Simulation summary

Formula & Case & Functional & Remark & Arrhenius activation energy of molecular desorption at 250 °C [eV] & log₁₀ of the Arrhenius prefactor for desorption of the intact molecule, in s⁻¹, at 250 °C & log10 of the rate constant for non-dissociative desorption in s⁻¹ at 150 °C & log10 of the rate constant for non-dissociative desorption in s⁻¹ at 250 °C & log10 of the rate constant for non-dissociative desorption in s⁻¹ at 350 °C \\
\hline
amorphous HfO$_{2}$ with 6.7 OH/nm² & tetraisopropoxohafnium adsorbed on a full inhibitor layer of bis(dimethylamino)dimethylsilane (bound by SiMe2(NMe2)2 + H* → SiC4H12N* + C2H7N; 1.7 per nm²), supercell area of 1.19 nm² & transition-state theory on r²SCAN+rVV10 & not checked against measurements; crowded by its periodic images; one patch of a glass that a learned potential made; with estimated vibrations & 0.89 & 19.9 & 9.2 & 11.3 & 12.6 \\